Calculated properties

Compound & System & Functional & Remark & Harmonic wavenumber [cm-1] & Harmonic wavenumber with D in place of H [cm-1] \\
\hline
SiO2 (amorphous, surface OH: 4.1 nm⁻²) & band of the rock of CH3 bonded to N (the 2nd highest in wavenumber of 3 such; one mode per cell) at the reacting site before the step O-H* + (O)2Hf(C5H5)(NMe2)* → (O)3Hf(C5H5)* + HNMe2 (earlier: HfCp(NMe2)3 binds at O-H and loses NMe2 as HNMe2, then the grafted group loses NMe2 as HNMe2 to another O-H), 1.5 nm² supercell & r2SCAN+rVV10 & such values missed their lab check in r2SCAN+rVV10; one small patch, and a learned potential made the glass & 1147 & 927 \\